CeZnMg [P63/mmc] / HSE06 / electronic DOS in a window of about ±0.2 eV centered on the Fermi energy: 0.439 states/eV per atom / spin polarization ratio near the Fermi energy: 17.89 % / largest local spin magnetic moment μ_spin: 1.181 μ_B
HfTiN2H2 [P4mm] / PBEsol / electronic DOS in a window of about ±0.2 eV centered on the Fermi energy: 0.092 states/eV per atom